compound; symmetry; case; functional; average ⁷¹Ga isotropic shielding [ppm]; spread of ⁷¹Ga shielding across sites [ppm]
CsGaO2; I-42d; element: Ga; r2SCAN-L; 1551; 0